Calculated properties

[rev-vdW-DF2] pristine Ir(111), ordered monolayer of the phosphonic acid C2H7O3P (R-PO(OH)2 → RPO3H* + ½ H2, R = ethyl), 3.93 molecules per nm², 1 per cell (remark: not checked against measurements): work function of the unfunctionalized surface = 5.78 eV